crystal; space group; system; method; result
CuI (copper iodide); -; free-standing 2D crystal, two layers, parallel, I over Cu; revPBE+D3(BJ); interlayer binding energy of the bilayer 0.472 J m⁻²
MgZnS2; P3m1; -; LDA; electron effective mass m* 0.18 m_e
VSnS₄ (vanadium tin sulfide); No. 10; -; PBE+D3(BJ); net magnetization 0.12 μB per atom
Cs₄LiAgBi₂ intermetallic; No. 38; 2 + 2 superlattice; PET-MAD-S 1.6 (machine-learned potential); cell volume per atom 44.5 Å3/atom